DFT results

When an atomically thin sheet of TiSnSe4 [P2/m, No. 10] (N = 2 layers) is calculated with DFT (r2SCAN), the density of states within about 0.2 eV of the Fermi energy is 0.193 states/eV per atom.

When TiTaSi2 (100) [Immm, No. 71] (3.5-Å-thick slab) is calculated with DFT-PBEsol, the density of states within about 0.2 eV of the Fermi energy is 0.882 states/eV per atom.

When HfZrCN (11-20) [R3m, No. 160] (6.5-Å-thick slab) is calculated with DFT-PBEsol, the density of states within about 0.2 eV of the Fermi energy is 0.481 states/eV per atom.

When TiV3Al2C2 (11-20) [P3m1, No. 156] (5.8-Å-thick slab) is calculated with revPBE, the density of states within about 0.2 eV of the Fermi energy is 0.665 states/eV per atom.

When RuIr [R-3m] is calculated with DFT-PBEsol, the density of states within about 0.2 eV of the Fermi energy is 0.936 states/eV per atom and the average vF is 6.861 10⁵ m/s.

When an atomically thin sheet of PbSi3C3Sn [P3m1, No. 156] (thickness 1 layer) is calculated with rev-vdW-DF2 (remark: doubtful: the k-mesh, or the interpolation on it, may be too coarse), the density of states within about 0.2 eV of the Fermi energy is 0.229 states/eV per atom.

We ran DFT-PBEsol on a (100)-oriented surface of RhTe2 (rhodium ditelluride) [Pnnm, No. 58] (8.1-Å-thick slab) and found that its density of states within about 0.2 eV of the Fermi energy is 0.638 states/eV per atom.

When the (0001) surface of hcp Fe [P63/mmc] (3.8 Å film) is calculated with DFT-PBE (remark: doubtful), the density of states within about 0.2 eV of the Fermi energy is 1.907 states/eV per atom.

When ordered Sn0.25Ge0.75 [R3m, No. 160] is calculated with r2SCAN+D3(BJ)-ATM, the density of states within about 0.2 eV of the Fermi energy is 0.049 states/eV per atom.

When CoNiGeSi (010) [Pmn21, No. 31] (5.3-Å-thick slab) is calculated with DFT-PBEsol, the density of states within about 0.2 eV of the Fermi energy is 1.066 states/eV per atom.

We ran DFT (LDA) on an atomically thin sheet of 3R-niobium disulfide (N = 3 layers) and found that its density of states within about 0.2 eV of the Fermi energy is 0.841 states/eV per atom.

When a (10-10)-oriented surface of CoAl (cobalt aluminide) [R-3m, No. 166] (6.2-Å-thick slab) is calculated with revPBE, the density of states within about 0.2 eV of the Fermi energy is 0.954 states/eV per atom, the spin polarization near EF is -34.60 % and the largest on-site spin moment is 1.098 Bohr magnetons.

When C54 titanium digermanide [Fddd, No. 70] is calculated with optB88-vdW, the density of states within about 0.2 eV of the Fermi energy is 0.353 states/eV per atom.

We ran DFT-PBEsol on ZrTiC (11-20) [R3m, No. 160] (8.0-Å-thick slab) and found that its density of states within about 0.2 eV of the Fermi energy is 0.922 states/eV per atom.

We ran DFT-PBE on CoCu2 (001) [I4/mmm, No. 139] (5.5-Å-thick slab) and found that its density of states within about 0.2 eV of the Fermi energy is 0.858 states/eV per atom, its spin polarization near EF is -58.28 % and its largest on-site spin moment is 1.655 Bohr magnetons.

We ran DFT-PBEsol on the (111) surface of Ni3Si [Pm-3m] (8.1 Å film) and found that its density of states within about 0.2 eV of the Fermi energy is 1.034 states/eV per atom.

When a (10-10)-oriented surface of ZrN (zirconium nitride) [P63/mmc, No. 194] (8.3-Å-thick slab) is calculated with rev-vdW-DF2, the density of states within about 0.2 eV of the Fermi energy is 0.382 states/eV per atom.

When the (10-10) surface of MoN [P63/mmc] (7.4 Å film) is calculated with DFT-PBEsol, the density of states within about 0.2 eV of the Fermi energy is 0.619 states/eV per atom.

When the (100) surface of Ni2GeSi [P21] (4.6 Å film) is calculated with DFT-PBE, the density of states within about 0.2 eV of the Fermi energy is 0.416 states/eV per atom.

We ran DFT (r2SCAN) on the (001) surface of SrRuO3 [Pnma] (8.3 Å film) and found that its density of states within about 0.2 eV of the Fermi energy is 0.847 states/eV per atom.

We ran DFT-PBE on the (0001) surface of Lu [P63/mmc] (13.4 Å film) (remark: doubtful: the cell isn't fully relaxed) and found that its density of states within about 0.2 eV of the Fermi energy is 2.309 states/eV per atom.

When an atomically thin sheet of TaS2 (tantalum disulfide) [R-3m, No. 166] (N = 4 layers) is calculated with rVV10, the density of states within about 0.2 eV of the Fermi energy is 0.483 states/eV per atom.

When IrNi2Cu (110) [Pmmm, No. 47] (4.2-Å-thick slab) is calculated with DFT-PBE, the density of states within about 0.2 eV of the Fermi energy is 1.399 states/eV per atom, the spin polarization near EF is -28.26 % and the largest on-site spin moment is 0.662 Bohr magnetons.

We ran rev-vdW-DF2 on NbSe2 (niobium diselenide) [P63/mmc, No. 194] and found that its density of states within about 0.2 eV of the Fermi energy is 0.923 states/eV per atom.